[r2SCAN] SnVSe₂ (P6₃/mmc): calculated band gap including spin-orbit coupling = 0.00 eV
[r2SCAN] WNi₉In₂ (P4/mmm): imaginary dielectric function ε2 (interband only) at 0.5 eV = 57, imaginary dielectric function ε2 (interband only) at 0.75 eV = 65, imaginary dielectric function ε2 (interband only) at 1 eV = 79, imaginary dielectric function ε2 (interband only) at 1.25 eV = 69, imaginary dielectric function ε2 (interband only) at 1.5 eV = 43, imaginary dielectric function ε2 (interband only) at 2 eV = 23
[r²SCAN+U] Cs3SrPu2Br9 (P-3m1): number of 4p electrons per bromine atom in filled states = 5.5, mean energy of the filled bromine 4p states measured from the valence band edge = -5.17 eV
[r2SCAN] CaYAl₄ (F-43m): C11 = 154 GPa, C12 = 32.2 GPa, C44 = 52.9 GPa